Calculated properties

Compound	System	Functional	Remark	Result
single Cu adatom on Cu(110) with 1.5% in-plane biaxial compression	-	transition-state theory on PBEsol with r2SCAN+rVV10's prefactor	not checked against measurements	rate per path of hopping in the second easiest direction (25 °C) 3.8e-10 s⁻¹; rate per path of hopping in the second easiest direction (100 °C) 1e-05 s⁻¹; rate per path of hopping in the second easiest direction (250 °C) 1.1 s⁻¹; rate per path of hopping in the second easiest direction (400 °C) 700 s⁻¹
monoclinic hafnium dioxide	Moᵢ, total magnetic moment 1 μB for q = -3 and 0 μB for q = -4	DD-r2SCAN	one charge is never the lowest (negative U)	mass-weighted displacement ΔQ between the charge states (-3/-4) 6.26 amu^½ Å; largest displacement of an atom between the charge states (-3/-4) 0.40 Å
gaseous SnF4(C2H4)⁻	doublet, anion of: (ethylene)tetrafluorotin	ωB97X-D3(BJ)	-	smallest F-Sn-F angle 89 degrees; largest F-Sn-F angle 178 degrees
the sublimation 1/2 Ti2(OiPr)6Cl2(s) → TiC9ClH21O3(g)	molecular crystal, space group P43212, 4 formula units per primitive cell	r2SCAN+rVV10//rev-vdW-DF2	the same calculation in rev-vdW-DF2 missed its lab check on differences between like compounds	static sublimation energy (no vibrations) 124.4 kJ/mol; sublimation enthalpy at 298 K 119.9 kJ/mol